Computed values

r²SCAN gives a (102)-oriented AlH₂Y₂ surface in I4/mmm a surface energy of 1.24 J/m2.
r²SCAN gives a (211)-oriented C15 TaV₂ surface in Fd-3m a surface energy of 2.97 J/m2.